DFT results

crystal  space group  case  method  remark  result
MnP4  Cc  Se on P's site, site 4a at 0.2 0.25 0.44  r²SCAN with HSE06 band edges  further charges may be stable  (0/-1) CTL above the VBM 1.33 eV; (0/-1) CTL below the CBM 0.39 eV
monoclinic Au2Pd2Sc3  C2/m, #12  197Au Mössbauer resonance  DFT (r2SCAN)  -  nuclear quadrupole splitting of Au -1.11 mm/s; main component V_zz of the EFG tensor at Au -9.67 ×10²¹ V/m²; η of the EFG at Au 0.70
rhombohedral RhGeTe3  R-3, #148  F on the Te site  hybrid DFT (HSE06)  -  (+1/0) CTL above the VBM 0.28 eV; (+1/0) CTL below the CBM 0.32 eV; (0/-1) CTL above the VBM 0.49 eV; (0/-1) CTL below the CBM 0.11 eV
tetragonal In2Sr5As  I4/mcm, #140  -  DFT (r2SCAN)  -  free-carrier plasma frequency 1.65 eV; Fermi-surface rms average of v_F 2.58 ×10⁵ m/s; figure of merit ρ_0λ 57.0 ×10⁻¹⁶ Ω m²; smallest principal plasma frequency 0.48 eV; ω_p,max 1.99 eV; product of resistivity and electron mean free path along the most favourable axis 40.5 ×10⁻¹⁶ Ω m²